First-principles data

Q: What does r²SCAN give for Ni2RhZn (Cmmm)?
A: The plasma energy is 5.90 eV, the root-mean-square Fermi velocity is 4.29 ×10⁵ m/s, the bulk resistivity × electron mean free path is 6.45 ×10⁻¹⁶ Ω m², the ωp,min is 5.16 eV, the maximum plasma energy ħω_p is 6.66 eV and the product of bulk resistivity and mean free path (ρ0λ) along the optimal axis is 5.20 ×10⁻¹⁶ Ω m².

Task: estimate the r²SCAN result for Mg5HfRh6 (Cmmm).
Answer: reflectance at a wavelength of 450 nm 51 %, reflectance at a wavelength of 550 nm 54 %, reflectance at a wavelength of 633 nm 55 % and reflectance at a wavelength of 650 nm 55 %

Q: What does r²SCAN give for LaPt2In3 (P6/mmm)?
A: The In 5s orbital occupancy per atom is 1.0, the mean energy of the filled indium 5s states measured from the Fermi level is -6.40 eV, the In 5p orbital occupancy per atom is 2.2 and the mean energy of the filled indium 5p states measured from the Fermi level is -3.44 eV.

Q: What does r²SCAN give for Ti5Ta4Nb (C2/m)?
A: The ρλ figure of merit along the worst transport axis is 17.0 ×10⁻¹⁶ Ω m².